## ZnSn3O4 (zinc tin oxide) [P4mm]
rev-vdW-DF2 results
E_form: -1.36 eV/atom

## Ru5Si3 (ruthenium silicide) [Pbam]
DFT-LDA results
volume: 12.6 Å^3/atom

## Ta-V-W compound TaVW2 [Pmmm]
WC results
electronic density of states near the Fermi level (within about 0.2 eV): 0.905 states/eV per atom
average electron speed at the Fermi level: 4.988 10⁵ m/s

## Y2GeSiO7 [Cm], -1.5% uniaxial strain along [001]
r2SCAN meta-GGA results
strain-induced change in total energy: 1.172 meV/atom
applied uniaxial stress (σ > 0 for tension): -1.676 GPa